First-principles data

With CCSD(T)//ωB97X-D3(BJ), we obtain for gaseous AlH(NEt2) (name: (diethylamido)hydridoaluminium) (remark: not checked against measurements) a vertical ionization energy of 7.23 eV, an adiabatic ionization energy of 6.10 eV, a vertical electron affinity of 0.63 eV, an adiabatic electron affinity of 1.15 eV and an anion vertical detachment energy of 1.41 eV.
Calculations on gaseous NiCl2(NCMe) (name: (acetonitrile)dichloronickel) with r2SCAN-D4//ωB97X-D3(BJ) (remark: not checked against measurements) yield a vertical ionization energy of 9.11 eV, an adiabatic ionization energy of 9.31 eV, a vertical electron affinity of 1.80 eV, an adiabatic electron affinity (the anion is in loosely held pieces) of 2.19 eV and an anion vertical detachment energy (the anion is in loosely held pieces) of 3.28 eV.
Calculations on gaseous RhCp (name: (cyclopentadienyl)rhodium) with r2SCAN-D4//ωB97X-D3(BJ) (remark: not checked against measurements) yield a vertical ionization energy of 6.65 eV, an adiabatic ionization energy of 6.48 eV, a vertical electron affinity of 0.77 eV, an adiabatic electron affinity of 0.78 eV and an anion vertical detachment energy of 0.83 eV.
Calculations on gaseous HfBr3 (name: hafnium tribromide) with ωB97M-V//ωB97X-D3(BJ) (remark: not checked against measurements) yield a vertical ionization energy of 7.84 eV, an adiabatic ionization energy of 7.61 eV, a vertical electron affinity of 1.34 eV, an adiabatic electron affinity of 1.38 eV and an anion vertical detachment energy of 1.48 eV.
Calculations on gaseous SiMe3(SMe) (name: (methanethiolato)trimethylsilane) with PBE0-D3(BJ)//ωB97X-D3(BJ) (remark: not checked against measurements) yield a vertical ionization energy of 8.47 eV and an adiabatic ionization energy of 8.19 eV.
Calculations on gaseous GeCl(NH2)3 (name: triaminochlorogermane) with PBE0-D3(BJ)//ωB97X-D3(BJ) (remark: not checked against measurements) yield a vertical ionization energy of 9.57 eV, an adiabatic ionization energy of 8.77 eV, an adiabatic electron affinity of 0.09 eV and an anion vertical detachment energy of 2.27 eV.
Calculations on gaseous GeF3Br (name: bromotrifluorogermane) with B2GP-PLYP-D3(BJ)//ωB97X-D3(BJ) yield a vertical ionization energy of 12.29 eV.
Calculations on gaseous Al(iPr)2 (name: diisopropylaluminium) with r2SCAN-D4//ωB97X-D3(BJ) (remark: not checked against measurements) yield a vertical ionization energy of 6.69 eV, a vertical electron affinity of 0.60 eV, an adiabatic electron affinity of 0.93 eV and an anion vertical detachment energy of 1.16 eV.
Calculations on gaseous RuF (name: ruthenium monofluoride) with CCSD(T)//ωB97X-D3(BJ) (remark: not checked against measurements; includes a large, rough spin-orbit shift) yield a vertical ionization energy of 8.23 eV, an adiabatic ionization energy of 8.14 eV and an adiabatic electron affinity of 1.57 eV.
Calculations on gaseous HfCp(NMe2) (name: (cyclopentadienyl)(dimethylamido)hafnium) with r2SCAN-D4//ωB97X-D3(BJ) (remark: not checked against measurements) yield a vertical ionization energy of 6.13 eV, an adiabatic ionization energy (the cation is rearranged) of 5.33 eV, a vertical electron affinity of 0.33 eV, an adiabatic electron affinity of 0.39 eV and an anion vertical detachment energy of 0.38 eV.
Calculations on gaseous ZnMe(O2CH) (name: (formato)(methyl)zinc) with ωB97M-V//ωB97X-D3(BJ) (remark: not checked against measurements) yield a vertical ionization energy of 10.52 eV, an adiabatic ionization energy of 9.84 eV, an adiabatic electron affinity of 0.07 eV and an anion vertical detachment energy of 1.16 eV.
With B2GP-PLYP-D3(BJ)//ωB97X-D3(BJ), we obtain for gaseous InEtCl2 (name: dichloro(ethyl)indium) (remark: not checked against measurements) a vertical ionization energy of 10.23 eV, an adiabatic ionization energy of 9.32 eV, a vertical electron affinity of 0.18 eV, an adiabatic electron affinity of 1.60 eV and an anion vertical detachment energy of 2.56 eV.